With r2SCAN+U+rVV10, we obtain for spinel CdMn2O4 a calculated energy band gap of 1.42 eV.
Calculations on Mg2In2Se5 in P1 with r2SCAN+rVV10 yield a calculated energy band gap of 1.91 eV.
With r²SCAN, we obtain for Li5GaO4 in #59 a calculated energy band gap of 4.70 eV.
Calculations on ferroelectric RbH2PO4 in Fdd2 with HSE yield a calculated energy band gap of 7.00 eV.
Calculations on Hg3ZrF10 in Cmcm with PBE0 yield a calculated energy band gap of 4.30 eV.
With DD-r2SCANH, we obtain for nitratine (NaNO3) a calculated energy band gap of 8.54 eV.
With HSE, we obtain for palmierite-type Ba3Nb2O8 a calculated energy band gap of 6.19 eV.
Calculations on LiOsWO6 in #60 with HSE06+D3 yield a calculated energy band gap of 1.67 eV.
With HSE, we obtain for BiInO3 in #62 a calculated energy band gap of 3.66 eV.
Calculations on Sn2P2Se6 in #14 with r²SCAN yield a calculated energy band gap of 1.54 eV. In the lab, it shows a band gap of 1.73 eV (single crystal).
Calculations on K2LiAlH6 in P63mc with r²SCAN yield a calculated energy band gap of 3.23 eV.
With r²SCAN, we obtain for Lu2O2(SO4) in #15 a calculated energy band gap of 6.05 eV.
Calculations on matteuccite (NaHSO4·H2O) (start: r²SCAN) with GW (G0W0@r2SCAN) yield a calculated energy band gap of 9.69 eV.
Calculations on ordered In0.5Al0.5F3 in #148 with GGA-PBE yield a calculated energy band gap of 5.01 eV.
With HSE, we obtain for KSbSe2 in C2/c a calculated energy band gap of 1.78 eV.
Calculations on Ba2OsH6 in #225 with HSE yield a calculated energy band gap of 3.10 eV.
With HSE, we obtain for Li2HfI6 in #162 a calculated energy band gap of 2.62 eV.
Calculations on BeAl2Se4 in R3m with HSEsol yield a calculated energy band gap of 1.52 eV.
With HSEsol, we obtain for TlCl in #221 a calculated energy band gap of 2.58 eV. Measurements on it find a band gap of 3.25 eV (CsCl structure, 4.2 K, indirect, X6+ to R6-).
With r²SCAN, we obtain for K2Ge4O7 in #147 a calculated energy band gap of 3.03 eV.
With HSE, we obtain for CaTm2O4 in #62 (remark: 4f levels left out) a calculated energy band gap of 5.48 eV.
With HSE, we obtain for Ca2Be2ZrN4 in #14 a calculated energy band gap of 2.13 eV.
With HSE, we obtain for HgBrF in Pnma a calculated energy band gap of 3.19 eV.
With r²SCAN, we obtain for K2CuIO6 in #225 a calculated energy band gap of 0.00 eV.